{"formula": "AgCuF3", "sg": "C2/c, monoclinic", "xc": "r²SCAN", "lead of parallel spins with both orders on one structure [meV per magnetic atom]": -29.0, "change of the lead of parallel spins for each 1% more volume [meV per magnetic atom]": -0.04, "excess volume of parallel spins over the opposed order [%]": -0.01, "size of the moments with parallel spins over that in the opposed order": 1.05}
{"formula": "Sr4Mn3SnO12", "sg": "Im-3m, cubic", "xc": "r2SCAN+U", "lead of parallel spins with both orders on one structure [meV per magnetic atom]": -37.7, "change of the lead of parallel spins for each 1% more volume [meV per magnetic atom]": 3.21, "excess volume of parallel spins over the opposed order [%]": 0.37, "size of the moments with parallel spins over that in the opposed order": 1.02, "size of the change in the lead of parallel spins for 1% more volume [meV per magnetic atom]": 3.21, "size of the change of volume that would bring the two orders level [%]": 11.7}